Calculated properties

formula & system & method & C-H separation at the saddle point for the dissociating bond [Å] & magnitude of the imaginary frequency at the transition state in the rigid-slab approximation [1/cm] & total net Bader charge of the adsorbed species in the TS geometry [e] & ZPVE correction to the forward barrier height [eV] \\
\hline
reaction Mo(C6H6)2* → Mo(cyclo[CCHCHCHCHCH])(C6H6)* + H* on Mo(110) precovered with 4.6 H per nm² & 1.75 nm² surface supercell & rev-vdW-DF2 & 1.63 & 1008 & -0.95 & -0.17 \\
CH2CHC* → CHCHC* + H* on Ru(10-11) & - & rev-vdW-DF2 & 1.57 & 906 & -0.85 & -0.13 \\